Computed values

Q: What does vdW-DF3-opt2 give for Cs3I2 (space group R-3m, no. 166)?
A: The D_calc is 3.24 g/cm3, the energy above the convex hull of competing phases is 61 meV atom⁻¹ and the DOS(EF) is 0.27 per eV per atom.

Task: estimate the r2SCAN meta-GGA result for Cs3Li2Y5O10 (space group R3m).
Answer: D_calc 5.14 g/cm3, energy above the convex hull of competing phases 48 meV atom⁻¹ and E_coh 5.67 eV per atom

Q: What does r2SCAN+rVV10 give for PbCrO4 (space group I41/a)?
A: The D_calc is 6.52 g/cm3, the energy above the convex hull of competing phases is -94 meV atom⁻¹ and the E_coh is 4.83 eV per atom.
Experimentally, PbCrO4 (P21/c) has a cohesive energy of 2519.2 kJ/mol (standard enthalpy of atomisation at 298 K). Experimentally, PbCrO4 (crocoite, P21/c) has a density of 6.12 g/cm³.

Task: estimate the r2SCAN meta-GGA result for SrTe3O8 (space group P42/m, no. 84).
Answer: D_calc 6.21 g/cm3, energy above the convex hull of competing phases -26 meV atom⁻¹ and E_coh 4.15 eV per atom

Task: estimate the r2SCAN+rVV10 result for Rh4H3 (space group Pm-3m, no. 221).
Answer: D_calc 11.06 g/cm3, energy above the convex hull of competing phases 72 meV atom⁻¹, E_coh 4.27 eV per atom and DOS(EF) 0.62 per eV per atom

Task: estimate the GGA-PBE result for Co (space group Fm-3m, no. 225) (no spin).
Answer: D_calc 9.50 g/cm3, E_coh 4.82 eV per atom and DOS(EF) 2.14 per eV per atom
When Co (fcc (A1), Fm-3m) is measured, the density is 8.65 g/cm³ (293 K). When Co (fcc, Fm-3m) is measured, the cohesive energy is 440 kJ/mol (heat of atomization at 298 K).

Task: estimate the r2SCAN+rVV10 result for Cd(IO3)2 (space group Aea2).
Answer: D_calc 5.99 g/cm3, energy above the convex hull of competing phases 8 meV atom⁻¹ and E_coh 3.02 eV per atom
As measured, Cd(IO3)2 (phase not stated) has a density of 6.43 g/cm³ (298 K).

Task: estimate the r2SCAN+rVV10 result for ZrGeTe (space group P4/nmm, no. 129) (no spin).
Answer: D_calc 7.07 g/cm3, E_coh 5.10 eV per atom and DOS(EF) 0.177 per eV per atom
Measurements on ZrGeTe (tetragonal, P4/nmm) find a density of 7.51 g/cm³ (directly measured, not X-ray).

Q: What does r2SCAN meta-GGA give for Rb2ZrF6 (space group P-3m1, no. 164)?
A: The D_calc is 4.03 g/cm3, the energy above the convex hull of competing phases is -12 meV atom⁻¹ and the E_coh is 5.06 eV per atom.

Task: estimate the r2SCAN meta-GGA result for Sc4MgNi2Pd2 (space group I4/mmm, no. 139).
Answer: D_calc 5.68 g/cm3, energy above the convex hull of competing phases 49 meV atom⁻¹, E_coh 4.49 eV per atom and DOS(EF) 0.66 per eV per atom

Task: estimate the r2SCAN meta-GGA result for BaCu (space group P6/mmm).
Answer: D_calc 4.52 g/cm3, E_coh 2.98 eV per atom and DOS(EF) 0.673 per eV per atom

Task: estimate the r2SCAN meta-GGA result for Tm2Cu2In (space group P4/mbm).
Answer: D_calc 9.60 g/cm3, energy above the convex hull of competing phases -40 meV atom⁻¹ and DOS(EF) 0.71 per eV per atom

Q: What does GGA-PBE give for Pa3O6Cl (space group R-3m, no. 166)?
A: The D_calc is 8.96 g/cm3, the energy above the convex hull of competing phases is 18 meV atom⁻¹, the E_coh is 7.46 eV per atom and the DOS(EF) is 1.02 per eV per atom.

Task: estimate the r2SCAN+D4 result for Li7O2I3 (space group I4/mmm).
Answer: D_calc 3.83 g/cm3 and energy above the convex hull of competing phases 61 meV atom⁻¹

Q: What does r2SCAN meta-GGA give for Sr2FeO4 (space group I4/mmm, no. 139)?
A: The D_calc is 5.37 g/cm3, the energy above the convex hull of competing phases is -22 meV atom⁻¹, the E_coh is 5.33 eV per atom and the DOS(EF) is 0.11 per eV per atom.

Task: estimate the r2SCAN meta-GGA result for Th3ZrO8 (space group Pm-3m, no. 221).
Answer: D_calc 9.23 g/cm3, energy above the convex hull of competing phases 87 meV atom⁻¹ and E_coh 7.85 eV per atom

Task: estimate the GGA-PBE result for NiS (space group F-43m, no. 216).
Answer: D_calc 4.70 g/cm3, energy above the convex hull of competing phases 29 meV atom⁻¹, E_coh 4.26 eV per atom and DOS(EF) 1.04 per eV per atom
Experimentally, NiS (millerite, R3m) has a density of 5.5 g/cm³ (specific gravity). Experimentally, NiS (phase not stated) has a cohesive energy of 189 kcal/mol, or 4.1 eV per atom.

Task: estimate the r2SCAN meta-GGA result for A15 Ta3Sn.
Answer: D_calc 14.82 g/cm3, energy above the convex hull of competing phases -42 meV atom⁻¹, E_coh 6.87 eV per atom and DOS(EF) 1.21 per eV per atom

Task: estimate the r2SCAN meta-GGA result for high-pressure hexagonal Li2CO3.
Answer: D_calc 2.54 g/cm3, energy above the convex hull of competing phases 47 meV atom⁻¹ and E_coh 5.19 eV per atom
Experimentally, Li2CO3 (zabuyelite, C2/c) has a density of 2.1 g/cm³.

Q: What does r2SCAN+rVV10 give for NaAs4O6I (space group P6/mmm, no. 191)?
A: The D_calc is 4.26 g/cm3, the energy above the convex hull of competing phases is 26 meV atom⁻¹ and the E_coh is 3.98 eV per atom.

Q: What does r2SCAN+D4 give for ThTeF2 (space group I-4m2, no. 119)?
A: The D_calc is 7.05 g/cm3 and the energy above the convex hull of competing phases is 65 meV atom⁻¹.

Task: estimate the r2SCAN+rVV10 result for BiSCl (space group P21/m).
Answer: D_calc 5.83 g/cm3, energy above the convex hull of competing phases 34 meV atom⁻¹ and E_coh 3.11 eV per atom
As measured, BiSCl (Pnma) has a density of 6.04 g/cm³ (298 K, X-ray).

Q: What does r2SCAN meta-GGA give for Ni2SnTe2 (space group P63/mmc, no. 194)?
A: The D_calc is 7.71 g/cm3, the energy above the convex hull of competing phases is -26 meV atom⁻¹, the E_coh is 3.67 eV per atom and the DOS(EF) is 0.64 per eV per atom.

Q: What does r2SCAN+rVV10 give for KIrPtSb2 (space group I-4m2)?
A: The D_calc is 8.98 g/cm3, the E_coh is 4.40 eV per atom and the DOS(EF) is 0.50 per eV per atom.